HSE gives Ga3In3N2P2As2 [P1, #1] a N(E) within ~0.4 eV of E_F of 0.035 states/eV per atom and a Ga3NPAs–In3NPAs mixing energy (Cm endmembers as reference) of 61.26 meV atom⁻¹. HSE gives Hf2SiGe [Pmn2_1, #31] a N(E) within ~0.4 eV of E_F of 0.203 states/eV per atom and a highest phonon frequency at q = 0 for the cell used in the calculation of 359.1 1/cm.